compound  symmetry  case  method  tensile surface stress averaged over directions [N/m]
monoclinic Sc3NiSi3  C2/m  (001) surface, terminated by ScSi over Sc  r²SCAN  1.9
BaZrO3  Imma  (001) surface, ending in half a plane of O over BaZrO  r²SCAN  0.2
NbAu  Cmme  (001) surface, ending in Au over Nb  r²SCAN  0.7
β-Ta3Ge  -  (100) surface, terminated by Ta over Ge and Ta  r²SCAN  1.5
NaCl-type mercury(II) selenide  -  (210) surface, terminated by a half layer of HgSe over HgSe  r²SCAN  0.5
orthorhombic sodium yttrium borohydride (NaY(BH4)4)  C2221  (110) surface, terminated by Na over 3 H  r²SCAN  -0.1
YbCu4Cd  F-43m  (100) surface, ending in half a plane of Cd over 2 Cu  r²SCAN  0.5
Ni3Sn4  C2/m  (100) surface, ending in half a plane of Ni over Sn  r²SCAN  0.8
GdTl3  Pm-3m  (111) surface, ending in GdTl3 over GdTl3  r²SCAN  1.5
orthorhombic Ca2Ir2In  Immm  (101) surface, terminated by a half layer of In over Ca  r²SCAN  2.1
orthorhombic SrSc2S4  Pnma  (100) surface, terminated by Sr over S  r²SCAN  -0.2
tetragonal ThNi2Si2  I4/mmm  (101) surface, terminated by a half layer of Th over Ni  r²SCAN  1.2
tetragonal UIrGa5  P4/mmm  (112) surface, terminated by 2 Ga over UIrGa  r²SCAN  1.4
CrB-type HfAl  -  (010) surface, terminated by Al over Hf  r²SCAN  2.2
tetragonal LaPt3Ga4  P4/mmm  (001) surface, terminated by a half layer of La over Pt  r²SCAN  -0.9
Ag2HfTe3  C2/m  (100) surface, ending in Ag over Te  r2SCAN+rVV10  -0.3